Simulation summary

clean Rh(111) surface, surface Rh atom (bonded to H and 9 Rh; level with the adsorbate-free surface's top heavy atom; one of 2 alike) beside the adsorbed product of the step NH3 → NH2* + H* (NH3 dissociates at a bond to H), adsorbed at an areal density of 1.01/nm² | r2SCAN ΔSCF on r2SCAN+rVV10 geometries (remark: the product may have lower forms) | Rh 3d5/2 BE (vs. E_F, one-point calibration to experiment) 306.77 eV | ΔE_B(Rh 3d5/2) relative to the substrate line -0.45 eV | Rh 3d5/2 BE shift from the substrate line (initial-state part only) -0.49 eV | ΔBE_final(Rh 3d5/2) vs. substrate peak 0.04 eV